DFT results

rev-vdW-DF2//r2SCAN+rVV10 gives the reaction N-H* + GaMe3 → N-GaMe2* + CH4 (first ligand exchange) on GaN(10-10) with full NH2 coverage of the surface Ga sites and full H coverage of the surface N sites (one per site) (0.99 nm² cell) (remark: not checked against measurements) an E_ads before reaction (negative = bound) of -0.92 eV, a reaction energy after desorption of the gaseous product, relative to the separated reactants of -1.15 eV, a best-site reaction energy including product desorption, from separated reactants to separated products (best of the sites found) of -1.56 eV, a reaction energy excluding product desorption (separated reactants to adsorbed products) of -1.32 eV and a product desorption energy of 0.17 eV.
rev-vdW-DF2//r2SCAN+rVV10 gives the reaction O-H* + SiH2(NEt2)2 → O-SiH2(NEt2)* + HNEt2 (first ligand exchange) on hydroxylated monoclinic HfO2(-111) with 2.3 terminal and 2.3 bridging OH/nm² (1.31 nm² cell) (remark: not checked against measurements; the reference surface relaxed to a lower form) an E_ads before reaction (negative = bound) of -1.03 eV, a reaction energy after desorption of the gaseous product, relative to the separated reactants of -0.13 eV and a best-site reaction energy including product desorption, from separated reactants to separated products (best of the sites found) of -1.30 eV.